Computed values

When SiO2 [I-42d] (temperature: 600) is calculated with Boltzmann equation in PET-MAD, on a structure that the potential relaxed and DFT didn't, the share of the lattice thermal conductivity that is tunnelling between modes at 600 K by the Boltzmann equation in a learned potential is 12.00 %, the share of the heat-carrying phonons' scattering that is by four-phonon collisions at 600 K by the Boltzmann equation in a learned potential is 33.0 %, the free path beyond which half of the heat is carried at 600 K by the Boltzmann equation in a learned potential is 4.7 nm, the lattice thermal conductivity along a at 600 K by the Boltzmann equation in a learned potential is 6.49 W/(m K), the lattice thermal conductivity along b at 600 K by the Boltzmann equation in a learned potential is 6.49 W/(m K) and the lattice thermal conductivity along c at 600 K by the Boltzmann equation in a learned potential is 5.57 W/(m K).
When YAG (YAG) (temperature: 600) is calculated with Boltzmann equation in PET-MAD, on a structure that the potential relaxed and DFT didn't, the share of the lattice thermal conductivity that is tunnelling between modes at 600 K by the Boltzmann equation in a learned potential is 26.87 %, the share of the heat-carrying phonons' scattering that is by four-phonon collisions at 600 K by the Boltzmann equation in a learned potential is 4.2 %, the free path beyond which half of the heat is carried at 600 K by the Boltzmann equation in a learned potential is 62.4 nm, the lattice thermal conductivity along a at 600 K by the Boltzmann equation in a learned potential is 5.19 W/(m K), the lattice thermal conductivity along b at 600 K by the Boltzmann equation in a learned potential is 5.19 W/(m K) and the lattice thermal conductivity along c at 600 K by the Boltzmann equation in a learned potential is 5.19 W/(m K).